Computed values

Formula  Symmetry  Functional  Remark  Result
MoOBr2I2  C2/m  r²SCAN+rVV10  without LO-TO splitting  highest zone-center phonon 431 cm-1
hexagonal ZnZr6P2  P-62m, #189  DFT (PBEsol)  -  resistivity at 300 K 60.6 μΩ cm
rhombohedral Sn2Pb2MgSe5  R3m, #160  PET-OMat-S (machine-learned potential)  -  formation energy -0.62 eV/atom
cubic germanium antimonide  Fm-3m, #225  LAK  -  volume 25.6 Å³/atom